Hg5PbS6 (space group P3m1), cell parameters taken from PbCd5S6 by DFT (PBEsol) → avg. NN distance r_NN 2.547 Å, average Hg-site bond length (4 nearest neighbors) 2.535 Å
hexagonal CdS by RPA@r2SCAN (remark: doubtful: it includes the strain energy of another functional's geometry) → ΔE_f -0.9 eV atom⁻¹ [experiment: formation enthalpy -161.9 kJ/mol (single crystal, 298 K)]
Pd6CoFe (space group P4/mmm), -0.75% biaxial strain parallel to (001) by EAM (force field) → E(ε) − E(0) 0.887 meV/atom, direction-averaged in-plane stress σ_ip (positive for tension) -1.375 GPa
RhFe7Mn4Si4 (space group P-43m) by DFT (PBEsol) → average volume per atom 11 Å^3/atom
KRbCd2Ru2Cl12 (space group C2) by PET-OMat-S (machine-learned potential) → ΔE_f -1.2 eV atom⁻¹
Cu2Rb2STe (space group Amm2), uniaxial strain ε = +1.5% along [010] by PET-MAD-S 1.6 (machine-learned potential) → average volume per atom 35 Å^3/atom
Sc3Co2Ga (space group P4/mmm), spins alternating (110) planes by DFT (PBEsol) → average DOS within approximately ±0.4 eV of the Fermi level 0.611 states/eV per atom, maximum site-projected spin moment 0.000 μB, energy difference ΔE relative to the calculation started from ferromagnetic (FM) order -1.57 meV per Co atom
Pb2Sn2HgS5 (space group Cm) by DFT (PBEsol) → average volume per atom 25 Å^3/atom